Computed values

Crystal	Symmetry	Functional	Result
LiGaOS	Pmc2$_1$	r2SCAN meta-GGA	mean atoms-in-molecules (AIM) charge on Li 0.90 e; mean atoms-in-molecules (AIM) charge on Ga 1.62 e; mean atoms-in-molecules (AIM) charge on O -1.39 e; mean atoms-in-molecules (AIM) charge on S -1.13 e
Y5GeTe5	C2/m	r2SCAN+rVV10	mean atoms-in-molecules (AIM) charge on Y 1.77 e; mean atoms-in-molecules (AIM) charge on Ge -2.13 e; mean atoms-in-molecules (AIM) charge on Te -1.34 e
BaInF₅ (barium indium fluoride)	Pmc2₁	r2SCAN meta-GGA	mean atoms-in-molecules (AIM) charge on Ba 1.76 e; mean atoms-in-molecules (AIM) charge on In 2.19 e; mean atoms-in-molecules (AIM) charge on F -0.79 e
Mg5Pd4Zn4	I4/m	r2SCAN meta-GGA	mean atoms-in-molecules (AIM) charge on Mg 1.54 e; mean atoms-in-molecules (AIM) charge on Pd -1.94 e; mean atoms-in-molecules (AIM) charge on Zn 0.02 e
Ti2Rh3In2	R-3m	r2SCAN meta-GGA	mean atoms-in-molecules (AIM) charge on Ti 1.49 e; mean atoms-in-molecules (AIM) charge on Rh -1.20 e; mean atoms-in-molecules (AIM) charge on In 0.31 e
copper manganese sulfide (CuMn$_2$S$_4$)	Fd-3m	r2SCAN meta-GGA	mean atoms-in-molecules (AIM) charge on Cu 0.62 e; mean atoms-in-molecules (AIM) charge on Mn 1.35 e; mean atoms-in-molecules (AIM) charge on S -0.83 e
manganese fluoride (MnF$_3$)	Pbam	r2SCAN+U	mean atoms-in-molecules (AIM) charge on Mn 2.10 e; mean atoms-in-molecules (AIM) charge on F -0.70 e
C14H14N2O3	P-1	r2SCAN+rVV10	mean atoms-in-molecules (AIM) charge on C 0.35 e; mean atoms-in-molecules (AIM) charge on H 0.09 e; mean atoms-in-molecules (AIM) charge on O -1.20 e; mean atoms-in-molecules (AIM) charge on N -1.30 e
Cs$_2$IBr$_7$	I4/mmm	r2SCAN+rVV10	mean atoms-in-molecules (AIM) charge on Cs 0.90 e; mean atoms-in-molecules (AIM) charge on I 0.78 e; mean atoms-in-molecules (AIM) charge on Br -0.37 e
ferroelectric CsH$_2$PO$_4$	-	r2SCAN meta-GGA	mean atoms-in-molecules (AIM) charge on Cs 0.92 e; mean atoms-in-molecules (AIM) charge on H 0.67 e; mean atoms-in-molecules (AIM) charge on P 3.87 e; mean atoms-in-molecules (AIM) charge on O -1.53 e
Co-Zn-Sn compound CoZnSn	Cmcm	r2SCAN meta-GGA	mean atoms-in-molecules (AIM) charge on Co -0.36 e; mean atoms-in-molecules (AIM) charge on Zn 0.12 e; mean atoms-in-molecules (AIM) charge on Sn 0.23 e
CaY2Ru	P4/mmm	r2SCAN meta-GGA	mean atoms-in-molecules (AIM) charge on Y 0.79 e; mean atoms-in-molecules (AIM) charge on Ru -2.38 e
NaCl-type PrO	-	r2SCAN meta-GGA	mean atoms-in-molecules (AIM) charge on Pr 1.53 e; mean atoms-in-molecules (AIM) charge on O -1.53 e
Sc$_3$BBi	Cmmm	r2SCAN meta-GGA	mean atoms-in-molecules (AIM) charge on Sc 1.44 e; mean atoms-in-molecules (AIM) charge on B -2.53 e; mean atoms-in-molecules (AIM) charge on Bi -1.77 e
Ca-Rh-Zn compound Ca$_3$RhZn$_2$	Pnma	r2SCAN meta-GGA	mean atoms-in-molecules (AIM) charge on Ca 1.30 e; mean atoms-in-molecules (AIM) charge on Rh -1.69 e; mean atoms-in-molecules (AIM) charge on Zn -1.11 e
Sr$_3$Ge$_2$Si$_2$	C2/m	r2SCAN meta-GGA	mean atoms-in-molecules (AIM) charge on Sr 1.34 e; mean atoms-in-molecules (AIM) charge on Ge -1.23 e; mean atoms-in-molecules (AIM) charge on Si -0.78 e
Ti2S3	C2/m	r2SCAN meta-GGA	mean atoms-in-molecules (AIM) charge on Ti 1.72 e; mean atoms-in-molecules (AIM) charge on S -1.15 e
barium copper molybdenum oxide (Ba$_2$CuMoO$_6$)	C2	r2SCAN+U	mean atoms-in-molecules (AIM) charge on Ba 1.63 e; mean atoms-in-molecules (AIM) charge on Cu 1.19 e; mean atoms-in-molecules (AIM) charge on Mo 2.86 e; mean atoms-in-molecules (AIM) charge on O -1.22 e
Cu$_2$Ga$_2$TeS$_3$	C2	r2SCAN meta-GGA	mean atoms-in-molecules (AIM) charge on Cu 0.46 e; mean atoms-in-molecules (AIM) charge on Ga 1.13 e; mean atoms-in-molecules (AIM) charge on Te -0.46 e; mean atoms-in-molecules (AIM) charge on S -0.91 e
rubidium sodium mercury arsenide (Rb$_2$Na$_2$HgAs$_2$)	R-3m	r2SCAN+rVV10	mean atoms-in-molecules (AIM) charge on Rb 0.71 e; mean atoms-in-molecules (AIM) charge on Na 0.81 e; mean atoms-in-molecules (AIM) charge on Hg -0.38 e; mean atoms-in-molecules (AIM) charge on As -1.34 e
Ca$_4$Mg$_4$O(PO$_4$)$_4$F$_3$	C2	r2SCAN meta-GGA	mean atoms-in-molecules (AIM) charge on Ca 1.66 e; mean atoms-in-molecules (AIM) charge on Mg 1.78 e; mean atoms-in-molecules (AIM) charge on P 3.87 e; mean atoms-in-molecules (AIM) charge on O -1.56 e; mean atoms-in-molecules (AIM) charge on F -0.89 e
Mn$_6$(PO$_4$)$_4$·H$_2$O	Cc	r2SCAN+U	mean atoms-in-molecules (AIM) charge on Mn 1.60 e; mean atoms-in-molecules (AIM) charge on H 0.62 e; mean atoms-in-molecules (AIM) charge on P 3.87 e; mean atoms-in-molecules (AIM) charge on O -1.55 e
SrPH	P2$_1$/m	r2SCAN meta-GGA	mean atoms-in-molecules (AIM) charge on Sr 1.49 e; mean atoms-in-molecules (AIM) charge on P -0.89 e; mean atoms-in-molecules (AIM) charge on H -0.60 e
Pu3Br3F5	P-62m	r2SCAN+U	mean atoms-in-molecules (AIM) charge on Pu 2.06 e; mean atoms-in-molecules (AIM) charge on Br -0.71 e; mean atoms-in-molecules (AIM) charge on F -0.81 e
C$_{26}$H$_{34}$Ag$_2$N$_{10}$O$_6$	P-1	r2SCAN+rVV10	mean atoms-in-molecules (AIM) charge on Ag 0.64 e; mean atoms-in-molecules (AIM) charge on C 0.50 e; mean atoms-in-molecules (AIM) charge on O -1.23 e; mean atoms-in-molecules (AIM) charge on N -1.31 e; mean atoms-in-molecules (AIM) charge on H 0.18 e
silver mercury indium selenide (AgHg$_2$InSe$_4$)	Cm	r2SCAN+rVV10	mean atoms-in-molecules (AIM) charge on Ag 0.32 e; mean atoms-in-molecules (AIM) charge on Hg 0.42 e; mean atoms-in-molecules (AIM) charge on In 1.13 e; mean atoms-in-molecules (AIM) charge on Se -0.58 e
Rb$_2$TeS$_4$	C2/m	r2SCAN+rVV10	mean atoms-in-molecules (AIM) charge on Rb 0.82 e; mean atoms-in-molecules (AIM) charge on Te 0.51 e; mean atoms-in-molecules (AIM) charge on S -0.54 e